crystal  system  method  remark  product-state energy referenced to the isolated neutral passivated defect and gaseous H2O [eV]
O₂Si≡Si• centre near the SiO2/Si(001) interface, model 2  0.9 Å into the amorphous SiO2 from interface 1, total charge 0, reaction: Si-F + H2O → Si-OH + HF  DFT (r2SCAN)  one path at one site in one model; the products have a lower arrangement; not checked against measurements  0.17
Si3≡Si• dangling bond near the HfO2/Si(001) interface  0.7 Å into the Si from interface 2, the lower (001) face of Si against HfO2, total charge 0, reaction: Si-H + H2O → Si-OH + H2  hybrid DFT (HSE06)  one path at one site in one model; an end point may not be fully relaxed; the path dips below its end; not checked against measurements  -1.20
trivalent silicon center bonded to one Si and two O atoms near the interface in SiO2-covered Si0.75Ge0.25(110) strained to match Si  1.4 Å into the amorphous SiO2 from interface 1, total charge 0, reaction: Si-F + H2O → Si-OH + HF  r²SCAN+rVV10  one path at one site in one model; an end point may not be fully relaxed; not checked against measurements  -0.06